Simulation summary

We ran DFT-HSE06 on the (110) surface of In2SbSe (P4/mmm) (11.9 Å film) (remark: doubtful: it includes the strain energy of another functional's geometry) and found that its surface energy σ is 0.22 J/m2.
When the (110) surface of Y5CuTe4 (yttrium copper telluride) (I4/m, no. 87) (13.4 Å thick layer) is calculated with DFT-r2SCAN, the surface energy σ is 0.57 J/m2.
When an intermetallic Ta8V(100) slab (I4/mmm, no. 139) (9.7 Å thick layer) is calculated with DFT-HSE06 (remark: doubtful: it includes the strain energy of another functional's geometry), the surface energy σ is 2.43 J/m2.
We ran r²SCAN+SOC on an intermetallic RuNi2Cu2(10-11) slab (R-3m, no. 166) (6.6 Å thick layer) (remark: doubtful: it includes the strain energy of another functional's geometry) and found that its surface energy σ is 2.34 J/m2.
We ran DFT-HSE06 on an intermetallic LaPtAuAl2(100) slab (P4/nmm, no. 129) (8.7 Å thick layer) (remark: doubtful: it includes the strain energy of another functional's geometry) and found that its surface energy σ is 1.27 J/m2.
We ran optB88-vdW on an intermetallic SrRhBi(010) slab (P21/m, no. 11) (6.8 Å thick layer) (remark: doubtful: it includes the strain energy of another functional's geometry) and found that its surface energy σ is 1.00 J/m2.
When an intermetallic Co6Pd(11-20) slab (R-3m, no. 166) (3.8 Å thick layer) is calculated with DFT-PBEsol, the surface energy σ is 2.59 J/m2.
We ran DFT-HSE06 on the (10-10) surface of Ag3In (P63/mmc) (10.2 Å film) (remark: doubtful: it includes the strain energy of another functional's geometry) and found that its surface energy σ is 0.70 J/m2.
We ran r²SCAN+SOC on an intermetallic Mg2LaPd2(100) slab (I4/mmm, no. 139) (10.3 Å thick layer) (remark: doubtful: it includes the strain energy of another functional's geometry) and found that its surface energy σ is 1.03 J/m2.
When the (11-20) surface of Rb2LiRhH6 (rubidium lithium rhodium hydride) (P-3m1, no. 164) (8.9 Å thick layer) is calculated with DFT-HSE06, the surface energy σ is 0.34 J/m2.
We ran r²SCAN+SOC on an intermetallic ScIrGa(10-10) slab (P-62m, no. 189) (6.1 Å thick layer) and found that its surface energy σ is 1.73 J/m2.
We ran HSE12 on an intermetallic Mn5ZnGa2(100) slab (I4/mmm, no. 139) (3.8 Å thick layer) (remark: doubtful: it includes the strain energy of another functional's geometry) and found that its surface energy σ is 1.25 J/m2.
We ran DFT-HSE06 on the (010) surface of MgHg4SeTe4 (Imm2) (9.1 Å film) (remark: doubtful: it includes the strain energy of another functional's geometry) and found that its surface energy σ is 0.17 J/m2.
When the (001) surface of Mn2Ge (manganese germanide) (I4/mmm, no. 139) (6.1 Å thick layer) is calculated with DFT-r2SCAN (remark: doubtful: it includes the strain energy of another functional's geometry), the surface energy σ is 1.13 J/m2.
When an intermetallic Ta5Fe(101) slab (P4/mmm, no. 123) (9.1 Å thick layer) is calculated with DFT-PBEsol, the surface energy σ is 2.86 J/m2.
We ran DFT-HSE06 on the (010) surface of Ti3VC2N2 (C2/m) (7.5 Å film) (remark: doubtful: it includes the strain energy of another functional's geometry) and found that its surface energy σ is 3.03 J/m2.
We ran DFT-r2SCAN on a Ba2MgO6S(110) slab (Fm-3m, no. 225) (11.0 Å thick layer) and found that its surface energy σ is 1.09 J/m2.
We ran DFT-PBEsol on the (110) surface of Ti4AlSb (titanium aluminum antimonide) (C2/m, no. 12) (10.2 Å thick layer) and found that its surface energy σ is 2.15 J/m2.
When a Cl4Cs2F2Ge(100) slab (I4/mmm, no. 139) (3.5 Å thick layer) is calculated with DFT (LDA) (remark: doubtful: it includes the strain energy of another functional's geometry), the surface energy σ is 0.20 J/m2.
When an intermetallic IrCo2Al4(0001) slab (R-3m, no. 166) (19.4 Å thick layer) is calculated with vdW-DF, the surface energy σ is 1.70 J/m2.
We ran HISS on the (001) surface of Sn3Se4 (tin selenide) (C2/m, no. 12) (12.4 Å thick layer) (remark: doubtful: it includes the strain energy of another functional's geometry) and found that its surface energy σ is 0.21 J/m2.
We ran DFT (LDA) on the (010) surface of Ge2Si2C (Cm) (3.6 Å film) (remark: doubtful: it includes the strain energy of another functional's geometry) and found that its surface energy σ is 1.05 J/m2.
When the (10-10) surface of HfNiGa (P-62m) (17.6 Å film) is calculated with DFT-PBEsol, the surface energy σ is 2.44 J/m2.
When the (100) surface of Pt2Ni5 (C2/m) (4.0 Å film) is calculated with MACE-MPA-0 (machine-learned potential), the surface energy σ is 2.19 J/m2.